GaSrNaF6 (P312, trigonal) was studied in MS-PBEl, where its electron effective mass equals 0.60 electron masses.
Within MGGAC, magnesium cyanamide (C2/m, monoclinic) is found to have a calculated band gap of 4.7 eV.